[LAK + Boltzmann transport with a constant relaxation time] IrPdB (Fdd2), r2SCAN structure, axes c < a < b (remark: the same calculation in r2SCAN missed its lab check on Hall coefficients for a constant mean free path): ordinary Hall effect (OHE) coefficient in a weak a-axis magnetic field at 295 K (negative for electrons) = -3.99 ×10⁻¹⁰ m³/C, low-field ordinary Hall constant at 295 K for a field applied along the b direction (positive if hole-like) = -0.623 ×10⁻¹⁰ m³/C, weak-field ordinary Hall constant at 295 K for a c-axis field (positive if hole-like) = 2.49 ×10⁻¹⁰ m³/C, directional mean of the ordinary Hall coefficient for ω_cτ ≪ 1 at 295 K (R_H < 0 for electrons) = -0.709 ×10⁻¹⁰ m³/C